Q: What does r2SCAN meta-GGA give for triclinic S6O17 in P1, triclinic?
A: The total magnetic moment per atom is 0.00 μB/atom.

Task: estimate the r²SCAN+U result for the (10-10) facet of trigonal CuCo5Au6O12 in P-31m, trigonal.
Answer: work function 5.36 eV